a mean-field microkinetic model on RPBE//rev-vdW-DF2 (worse than guessing on published processes) run on Ni2Si growth by thermal ALD from successive pulses of Ni(CO)4, SiH4 and H2 on a δ-Ni2Si(100) substrate with Ni termination (cell axes b < a < c), doses: 10 Pa for 2 s then 100 Pa for 10 s then 100 Pa for 10 s, with 5 s purges (remark: this model missed its lab check; growth from the precursor alone may be false; the model has no sink for the precursor's carbon, so any that stays limits growth; saturation is unsure, as dense layers rebuild the surface; unlimited, CVD-like growth from an endless supply of gas, off the film's composition, with solid C favoured) finished: net Ni loading per cycle at T = 300 °C = 28000 atoms/nm²
a mean-field microkinetic model on r2SCAN+rVV10//rev-vdW-DF2 (worse than guessing on published processes) run on NiSi thermal ALD with an AB sequence of Ni(Me-amd)2 and SiH3Cl on Ni/Si-terminated NiSi(010) (axes b < a < c), doses: 10 Pa for 2 s then 100 Pa for 10 s, with 5 s purges, Me-amd: N,N'-dimethylacetamidinate (remark: this model missed its lab check; growth from the precursor alone may be false; the precursor already loosens a ligand as it lands; the model has no sink for the precursor's carbon, so any that stays limits growth; some by-products' volatility is assumed; saturation is unsure, as dense layers rebuild the surface; self-limited growth, off the film's composition, with solid C favoured; the amount may depend on the film's assumed reach) finished: net Ni loading per cycle at T = 200 °C = 22 atoms/nm², net Si loading per cycle at T = 200 °C = 44 atoms/nm²
a mean-field microkinetic model on RPBE//rev-vdW-DF2 (worse than guessing on published processes) run on thermal Ni(dmap)2/CH3CH2OH ALD process for Ni on Ni(111), doses: 10 Pa for 2 s then 100 Pa for 10 s, with 5 s purges, dmap: 1-dimethylamino-2-propoxide (remark: this model missed its lab check; the model has no sink for the precursor's carbon, so any that stays limits growth; no growth of Ni; that may be false, as this functional puts deposition too far uphill) finished: net Ni loading per cycle at T = 100 °C = 0.00 atoms/nm², net Ni loading per cycle at T = 200 °C = 0.00 atoms/nm², net Ni loading per cycle at T = 300 °C = 0.00 atoms/nm², net Ni loading per cycle at T = 400 °C = 0.00 atoms/nm²